Simulation summary

## borophosphosilicate glass with three B and two P to 14 Si (modelled as Si28B6P4O75), reaction B-O + H2 → B-H + H-O of one molecule with one B-O bond, at one 1.35 Å bond picked as typical, with the attacked B bonded to 3 O, and the leaving O to 1 B and 1 Si at an angle of 149° to the bond, in the product
r²SCAN+rVV10 results
remark: the glass is a bond-switching model; the attacked bond doesn't fully break
Bader charge of the attacked B: 2.28 e
Bader charge of the leaving O: -1.54 e
Bader charge of the molecule's attacking H: -0.64 e
Bader charge of the transferred H: 0.72 e

## amorphous SiBCN with 8 at.% H (Si28B24N54C8H10 model), reaction B-N + H2O → B-OH + H-N of one molecule with one B-N bond, at one 1.46 Å bond picked for a low transition state, with the attacked B bonded to 2 N and 1 C, and the leaving N to 1 B and 2 Si at angles of 109° and 114° to the bond, before the molecule comes
r²SCAN+rVV10 results
remark: the glass is a bond-switching model
Bader charge of the attacked B: 2.12 e
Bader charge of the leaving N: -2.32 e

## sp²-bonded a-BN, reaction B-N + H2 → B-H + H-N of one molecule with one B-N bond, molecule still intact beside one typical 1.44 Å bond, original first shell of the target B: 3 N, of the leaving N: 3 B at 110° and 119° to the bond
r²SCAN+rVV10 results
remark: the glass is a bond-switching model
Bader charge of the attacked B: 2.25 e
Bader charge of the leaving N: -2.26 e
Bader charge of the molecule's attacking H: 0.03 e
Bader charge of the transferred H: -0.04 e